Calculated properties

| formula | case | method | d_min(Fe-Fe) in the cluster [Å] | d_min(Ni_surf) [Å] | cluster net charge from Bader analysis [e] | Hirshfeld net spin population N↑ − N↓ of the cluster [μ_B] | cluster/support interaction energy with the isolated cluster kept at its adsorbed geometry (positive for attraction) [eV] |
|---|---|---|---|---|---|---|---|
| 5-atom Fe cluster on the bare NiAl(110) surface | energetically best mounded or standing shape | r2SCAN+rVV10 | 2.35 | 2.43 | -0.46 | 15.3 | 8.41 |